Calculated properties

With r²SCAN+U, we obtain for Fe2GaVO6 [P21/m] a total magnetic moment per atom of 0.2 Bohr magnetons per atom.
With r2SCAN, we obtain for Rh4O3 [P2/c, monoclinic] a total magnetic moment per atom of 0.0 Bohr magnetons per atom.
Calculations on pseudowollastonite-type BaGeO3 [C2/c] with r2SCAN yield a total magnetic moment per atom of 0.0 Bohr magnetons per atom.
With r2SCAN, we obtain for Ti2Zn3Sn [Pmc21] a total magnetic moment per atom of 0.0 Bohr magnetons per atom.
Calculations on NiCO3 [R-3c] with r²SCAN+U yield a total magnetic moment per atom of 0.0 Bohr magnetons per atom.
Calculations on WMoO5 [P2_1, monoclinic] with r²SCAN+rVV10 yield a total magnetic moment per atom of 0.0 Bohr magnetons per atom.
With r2SCAN, we obtain for Ca3PN [Pm-3m] a total magnetic moment per atom of 0.0 Bohr magnetons per atom.
Calculations on YNbO3 [Pca21] with r2SCAN yield a total magnetic moment per atom of 0.0 Bohr magnetons per atom.
Calculations on GdIn2O4 [P2_1/m, monoclinic] with r2SCAN (remark: the magnetic order is undecided) yield a total magnetic moment per atom of 0.0 Bohr magnetons per atom.
Calculations on Na4Mg4Pb3 [Pmmm, orthorhombic] with r2SCAN yield a total magnetic moment per atom of 0.0 Bohr magnetons per atom.
Calculations on Be2CON2 [P6_3/mmc, hexagonal] with r²SCAN+rVV10 yield a total magnetic moment per atom of 0.0 Bohr magnetons per atom.
With r²SCAN+U, we obtain for ZnMn3O4 [P-43m, cubic] a total magnetic moment per atom of 0.0 Bohr magnetons per atom.
Calculations on La4BiO4I [Cmmm, orthorhombic] with r2SCAN yield a total magnetic moment per atom of 0.0 Bohr magnetons per atom.
Calculations on YNi2Sn [Fm-3m, cubic] with r2SCAN yield a total magnetic moment per atom of 0.0 Bohr magnetons per atom.
Calculations on Sr2CaHf3(BO3)6 [R3] with PBE0 yield a total magnetic moment per atom of 0.0 Bohr magnetons per atom.
With r2SCAN, we obtain for YNi9In2 [P4/mbm, tetragonal] a total magnetic moment per atom of 0.0 Bohr magnetons per atom.